Calculated properties

the fcc Cu/fcc Ir (111) interface (stacking from bottom to top, 13:12 coincidence cell, strain ≤ 1.7%, close-packed rows rotated by 16° from one crystal to the next) was studied in DFT (r2SCAN) (remark: an idealized interface), where its net Bader charge per area of the lower Cu equals 2.1 e/nm² and its net Bader charge per area of the upper Ir equals -2.1 e/nm². the FCC Cu (111)/BCC Mo (110) (2 atomic layers)/FCC Cu (111) stack (written from the bottom layer up, lattice-matched with 10:8:10 surface cells, strains up to 1.1%, close-packed rows misoriented by 6° at the lower interface and 6° at the upper, upper lead a twin of the lower) was studied in DFT (r2SCAN) (remark: an idealized interface), where its net Bader charge per area of the lower Cu equals -2.2 e/nm², its net Bader charge per area of the Mo equals 4.3 e/nm² and its net Bader charge per area of the upper Cu equals -2.2 e/nm². Within DFT (r2SCAN), the interface between fcc Cu(111) and B20-type RhSi(001) (stacking from bottom to top, 15:4 coincidence cell, strain ≤ 2.4%, close-packed rows rotated by 6° from one crystal to the next) (remark: an idealized interface) is found to have a net Bader charge per area of the lower Cu of 0.4 e/nm² and a net Bader charge per area of the upper RhSi of -0.4 e/nm². Within DFT (r2SCAN), the fcc Cu(111) / Si-terminated fluorite CoSi2(111) junction (stack given from the bottom up, 9/4 in-plane cell matching, maximum strain 0.5%, parallel close-packed rows) (remark: an idealized interface) is found to have a net Bader charge per area of the lower Cu of -0.5 e/nm² and a net Bader charge per area of the upper CoSi2 of 0.5 e/nm². Within DFT (r2SCAN), the fcc Cu(111) / Nb-terminated A15 Nb3Al(001) junction (stacking from bottom to top, 15:3 coincidence cell, strain ≤ 1.7%, close-packed rows rotated by 16° from one crystal to the next) (remark: an idealized interface) is found to have a net Bader charge per area of the lower Cu of -5.8 e/nm² and a net Bader charge per area of the upper Nb3Al of 5.8 e/nm². Within DFT (r2SCAN), the FCC Cu (111)/BCC Nb (110) (4 atomic layers)/FCC Cu (111) stack (written from the bottom layer up, lattice-matched with 14:10:14 surface cells, strains up to 2.1%, close-packed rows misoriented by 9° at the lower interface and 9° at the upper, upper lead in the same crystal orientation as the lower) (remark: an idealized interface) is found to have a net Bader charge per area of the lower Cu of -3.8 e/nm², a net Bader charge per area of the Nb of 7.6 e/nm² and a net Bader charge per area of the upper Cu of -3.8 e/nm². the fcc Cu(111) / D023 Al3Zr(114) junction (listed from the bottom up, matched at 22:2 surface cells, strained by up to 2.1%, each crystal's close-packed rows turned from the last one's by 7°) was studied in DFT (r2SCAN) (remark: an idealized interface), where its net Bader charge per area of the lower Cu equals -5.9 e/nm² and its net Bader charge per area of the upper Al3Zr equals 5.9 e/nm². Within DFT (r2SCAN), the interface between fcc Cu(111) and CsCl-type NiAl(110) (stacking from bottom to top, 16:8 coincidence cell, strain ≤ 2.6%, close-packed rows rotated by 10° from one crystal to the next) (remark: an idealized interface) is found to have a net Bader charge per area of the lower Cu of -3.0 e/nm² and a net Bader charge per area of the upper NiAl of 3.0 e/nm². Within DFT (r2SCAN), the Cu(fcc)/Ru(hcp) interface with (001)/(10-10) orientation (stacking from bottom to top, 11:6 coincidence cell, strain ≤ 1.8%, close-packed rows rotated by 18° from one crystal to the next) (remark: an idealized interface) is found to have a net Bader charge per area of the lower Cu of 0.4 e/nm² and a net Bader charge per area of the upper Ru of -0.4 e/nm². the fcc Cu(111) / Y-terminated CrB-type YSi(010) junction (stack given from the bottom up, 6/2 in-plane cell matching, maximum strain 1.1%, parallel close-packed rows) was studied in DFT (r2SCAN) (remark: an idealized interface), where its net Bader charge per area of the lower Cu equals -4.4 e/nm² and its net Bader charge per area of the upper YSi equals 4.4 e/nm². the fcc Cu(001) / bcc W(001) junction (stacking from bottom to top, 8:5 coincidence cell, strain ≤ 0.5%, close-packed rows rotated by 18° from one crystal to the next) was studied in DFT (r2SCAN) (remark: an idealized interface), where its net Bader charge per area of the lower Cu equals -2.6 e/nm² and its net Bader charge per area of the upper W equals 2.6 e/nm². Within DFT (r2SCAN), the interface between fcc Cu(111) and B20-type PdAl(001) (stacking from bottom to top, 17:4 coincidence cell, strain ≤ 1.7%, close-packed rows rotated by 5° from one crystal to the next) (remark: an idealized interface) is found to have a net Bader charge per area of the lower Cu of -1.8 e/nm² and a net Bader charge per area of the upper PdAl of 1.8 e/nm².